RbKP3 (Fmmm) | r²SCAN+rVV10 shifted to the HSE06 gap | long-wavelength index of refraction 2.47 | high-frequency dielectric constant ε∞ 6.09 | refractive index at 589 nm 3.08 | optical birefringence (λ → ∞) 0.715 | birefringence (λ = 589 nm) 1.553 | direct absorption edge (α = 1 μm⁻¹) 1.68 eV
Nb2Co2AlBi (I-42d) | r²SCAN shifted to the HSE06 gap | long-wavelength index of refraction 4.66 | high-frequency dielectric constant ε∞ 21.7 | refractive index at 589 nm 6.95 | optical birefringence (λ → ∞) 0.014 | birefringence (λ = 589 nm) 0.033 | direct absorption edge (α = 1 μm⁻¹) 1.51 eV
PdTeIBr (P-1) | r²SCAN+rVV10 shifted to the HSE06 gap | long-wavelength index of refraction 3.68 | high-frequency dielectric constant ε∞ 13.5 | refractive index at 589 nm 4.45 | optical birefringence (λ → ∞) 0.884 | birefringence (λ = 589 nm) 0.823 | direct absorption edge (α = 1 μm⁻¹) 1.27 eV
C13H9Cl2N5 (P-1) | r²SCAN+rVV10 shifted to the HSE06 gap | long-wavelength index of refraction 1.83 | high-frequency dielectric constant ε∞ 3.35 | refractive index at 589 nm 1.88 | optical birefringence (λ → ∞) 0.320 | birefringence (λ = 589 nm) 0.356 | Abbe value 22
Rb3Y2InO6 (C2/m) | r²SCAN shifted to the HSE06 gap | long-wavelength index of refraction 1.85 | high-frequency dielectric constant ε∞ 3.44 | refractive index at 589 nm 1.89 | optical birefringence (λ → ∞) 0.065 | birefringence (λ = 589 nm) 0.072 | Abbe value 36
Co2(OH)3Br (C2/m) | r²SCAN+U shifted to the HSE06 gap | long-wavelength index of refraction 1.78 | high-frequency dielectric constant ε∞ 3.18 | refractive index at 589 nm 1.81 | optical birefringence (λ → ∞) 0.029 | birefringence (λ = 589 nm) 0.032 | Abbe value 41
Bi4MgO8 (P-1) | r²SCAN shifted to the HSE06 gap | long-wavelength index of refraction 2.45 | high-frequency dielectric constant ε∞ 6.02 | refractive index at 589 nm 2.95 | optical birefringence (λ → ∞) 0.162 | birefringence (λ = 589 nm) 0.501 | direct absorption edge (α = 1 μm⁻¹) 1.89 eV
K4Ge(P2S6)2 (C2/c) | r²SCAN+rVV10 shifted to the HSE06 gap | long-wavelength index of refraction 2.16 | high-frequency dielectric constant ε∞ 4.67 | refractive index at 589 nm 2.26 | optical birefringence (λ → ∞) 0.195 | birefringence (λ = 589 nm) 0.228 | Abbe value 15
BiAlTeO6 (P-31c) | r²SCAN shifted to the HSE06 gap | long-wavelength index of refraction 2.05 | high-frequency dielectric constant ε∞ 4.21 | refractive index at 589 nm 2.11 | optical birefringence (λ → ∞) 0.010 | birefringence (λ = 589 nm) 0.014 | Abbe value 26
BiSbO3 (C2/c) | r²SCAN shifted to the HSE06 gap | long-wavelength index of refraction 2.31 | high-frequency dielectric constant ε∞ 5.32 | refractive index at 589 nm 2.42 | optical birefringence (λ → ∞) 0.080 | birefringence (λ = 589 nm) 0.083 | Abbe value 14
KSbP2S6 (P21) | r²SCAN shifted to the HSE06 gap | long-wavelength index of refraction 2.37 | high-frequency dielectric constant ε∞ 5.62 | refractive index at 589 nm 2.52 | optical birefringence (λ → ∞) 0.181 | birefringence (λ = 589 nm) 0.213 | Abbe value 12
Fr2TlNbO4 (I-4) | r²SCAN shifted to the HSE06 gap | long-wavelength index of refraction 1.91 | high-frequency dielectric constant ε∞ 3.66 | refractive index at 589 nm 1.97 | optical birefringence (λ → ∞) 0.004 | birefringence (λ = 589 nm) 0.007 | Abbe value 23
Cs2TlLaO4 (I-4) | r²SCAN+rVV10 shifted to the HSE06 gap | long-wavelength index of refraction 1.90 | high-frequency dielectric constant ε∞ 3.60 | refractive index at 589 nm 1.95 | optical birefringence (λ → ∞) 0.087 | birefringence (λ = 589 nm) 0.094 | Abbe value 22
AgHg2GaF8 (C2/m) | r²SCAN shifted to the HSE06 gap | long-wavelength index of refraction 1.69 | high-frequency dielectric constant ε∞ 2.84 | refractive index at 589 nm 1.81 | optical birefringence (λ → ∞) 0.130 | birefringence (λ = 589 nm) 0.360 | direct absorption edge (α = 1 μm⁻¹) 2.04 eV
dolomite-type SrMg(CO3)2 | r²SCAN shifted to the HSE06 gap | long-wavelength index of refraction 1.62 | high-frequency dielectric constant ε∞ 2.62 | refractive index at 589 nm 1.63 | optical birefringence (λ → ∞) 0.162 | birefringence (λ = 589 nm) 0.170 | Abbe value 71
NiCo3O8 (C2/m) | r²SCAN+U shifted to the HSE06 gap | long-wavelength index of refraction 2.82 | high-frequency dielectric constant ε∞ 7.95 | refractive index at 589 nm 3.16 | optical birefringence (λ → ∞) 0.064 | birefringence (λ = 589 nm) 0.051 | direct absorption edge (α = 1 μm⁻¹) 2.66 eV